First-principles data

With optB88-vdW//rev-vdW-DF2, we obtain for the reaction AlH(CH3)2* → Al(CH3)2* + H* on Al/Ni-terminated NiAl(110) precovered with 3.0 (EtCp) per nm² (1.64 nm² cell) (remark: the same calculation in rev-vdW-DF2 missed its lab check on clean surfaces' barriers; the layer rearranges into a higher form than its reference, and a lower one may exist; any barrier to entering the layer is left out) an energy of the transition state relative to the gas-phase reactant of -1.08 eV.
Calculations on the reaction Ir(MeCp)(cod)* → Ir(MeCp)* + cod* on Ir(211) precovered with 5.5 H per nm² (1.82 nm² cell, cod: 1,5-cyclooctadiene) with optB88-vdW//rev-vdW-DF2 (remark: the same calculation in rev-vdW-DF2 missed its lab check on clean surfaces' barriers; the barrier may be far too high, as the path may not begin at the reactant's lowest pose; a lower path may have been missed; any barrier to entering the layer is left out) yield an energy of the transition state relative to the gas-phase reactant of -2.05 eV.
Calculations on the dissociation of adsorbed SiH3Cl into adsorbed SiH2Cl and H on the Cl-covered, Si-terminated CoSi2(111) surface (9.9 Cl nm⁻²) (1.12 nm² cell) with rev-vdW-DF2 (remark: this method missed its lab check on clean surfaces' barriers; the layer has a lower arrangement that the search missed; the surface itself rearranges; the layer rearranges into a higher form than its reference, and a lower one may exist; may include a further rebuilding of the surface; DFT didn't follow the whole path) yield an energy of the transition state relative to the gas-phase reactant of 1.35 eV.
Calculations on CH3OH(a) → CH2OH(a) + H(a) on Ru(0001) precovered with 1.3 hexafluoroacetylacetonato ligands/nm² (1.59 nm² cell, hfac: hexafluoroacetylacetonate) with r2SCAN+rVV10//rev-vdW-DF2 (remark: the same calculation in rev-vdW-DF2 missed its lab check on clean surfaces' barriers; any barrier to entering the layer is left out) yield an energy of the transition state relative to the gas-phase reactant of -0.58 eV.
Calculations on N2H4* dissociation to 2 NH2* on Rh(111) pre-covered with 11.9 F atoms/nm² (1.01 nm² cell) with r2SCAN+rVV10//rev-vdW-DF2 (remark: the same calculation in rev-vdW-DF2 missed its lab check on clean surfaces' barriers; any barrier to entering the layer is left out; the slab's lower magnetic state isn't used) yield an energy of the transition state relative to the gas-phase reactant of -1.26 eV.
With optB88-vdW//rev-vdW-DF2, we obtain for the reaction TaF5* → TaF4* + F* on Al-terminated Al3Ta(110) precovered with 17.9 Ta per nm² (1.4 nm² cell) (remark: the same calculation in rev-vdW-DF2 missed its lab check on clean surfaces' barriers) an energy of the transition state relative to the gas-phase reactant of -4.40 eV and an energy of the transition state less that on the clean surface, both relative to the gas of -2.17 eV.
With optB88-vdW//rev-vdW-DF2, we obtain for the reaction SiH3Cl* → SiH3* + Cl* on Si-terminated tetragonal WSi2(112) precovered with 9.6 CO per nm² (1.24 nm² cell) (remark: the same calculation in rev-vdW-DF2 missed its lab check on clean surfaces' barriers; the layer has a lower arrangement that the search missed; the surface itself rearranges; counts from the reactant's rearranged layer; the top may be too high, as its layer is in a higher form than the reactant's; the search may have missed a lower arrangement of the layer; may include a further rebuilding of the surface; the layer is metastable) an energy of the transition state relative to the gas-phase reactant of 1.03 eV.
With RPBE//rev-vdW-DF2, we obtain for SiH3N(CH3)2* → SiH2N(CH3)2* + H* on the Si-terminated tetragonal MoSi2(112) surface with 2.4 (CH3)3CN/nm² preadsorbed (1.65 nm² cell) an energy of the transition state relative to the gas-phase reactant of 2.12 eV.